DFT results

PBE gives zircon (ZrSiO4) (-1.5% axial strain in the [110] direction) an avg. transverse strain εT of 0.537 %. PBEsol predicts that Ge13Si (R3m) (under biaxial strain of -1.5% in the (10-10) plane) has a V/N of 22 Å^3/atom.